Simulation summary

Compound; Space group; Theory; Result
HgGePAs; #24; DFT-r2SCAN; "density 6.600 g/cm³; mean distance to the nearest neighbour 2.430 Å; lattice constant a 5.811 Å; lattice constant b 5.874 Å; lattice constant c 11.18 Å; mean distance from the Hg site to its 4 nearest neighbours 2.598 Å"
Cd4STe3; #156; DFT-HSE06; calculated smallest direct gap 1.110 eV
Y2SnSe4; #12; DFT-r2SCAN; formation energy -1.65 eV/atom
Nb2TaIr; #131; DFT (LDA); volume 16.6 Å³/atom